DFT results

Within DFT (r2SCAN), FeTaZr$_2$ [P4mm, No. 99] is found to have a logarithmic volume derivative of the magnetic moment of 2.76 and a bulk modulus of elasticity of 113 GPa.
Within DFT (r2SCAN), Sn$_2$Co$_{21}$B$_6$ [Fm-3m, No. 225] is found to have a logarithmic volume derivative of the magnetic moment of 2.16 and a bulk modulus of elasticity of 210 GPa.
Within r²SCAN+rVV10, Er5Sb3 [P63/mcm] (remark: 4f moments left out) is found to have a logarithmic volume derivative of the magnetic moment of 3.20 and a bulk modulus of elasticity of 76.8 GPa.
InMg$_2$Y$_8$ [C2/m, No. 12] was studied in DFT (r2SCAN), where its logarithmic volume derivative of the magnetic moment equals 4.01 and its bulk modulus of elasticity equals 44.0 GPa.